| compound | case | functional | remark | O 1s XPS peak position on a binding-energy scale zeroed at the adsorbate-free surface's vacuum level and calibrated with one measured line [eV] | O 1s core-level shift with respect to the substrate line [eV] |
|---|---|---|---|---|---|
| α-cristobalite SiO2(101) surface with 4.9 single silanol groups per nm² | surface O atom (bonded to Si, and to Si of the adsorbate; 0.1 Å above the adsorbate-free surface's top heavy atom) beside the adsorbed product of the step O-SiHCl2* + H2O → O-SiHCl(OH)* + HCl (earlier: SiHCl3 binds at O-H and loses Cl as HCl), θ = 0.61 nm⁻² | HSE06 ΔSCF on r2SCAN+rVV10 geometries | its lab check passed, but had no case like this; the product may have lower forms | 538.07 | 0.12 |